Calculated properties

HSE06 hybrid DFT run on YTlGeBr6 in P312, neutral Br vacancy, 27-atom cell finished: mean outward shift of the defect site's first shell of neighbours = -0.182 Å, largest shift of a host atom = 0.572 Å